HSE06 on r²SCAN geometries run on glassy In2O3, O atom (bonded to 4 In at 2.21 to 2.38 Å), no defects, quench #6 (remark: such values missed their lab check; a learned potential made the glass) finished: ¹⁷O C_Q = 3.10 MHz
PBEsol run on oxygen grain boundary diffusion in fcc gold at the Σ9 (114)[1-10] symmetric tilt GB (remark: the same calculation in r2SCAN missed its lab check) finished: segregation energy relative to the most stable site in bulk Au (negative = favourable) = -0.54 eV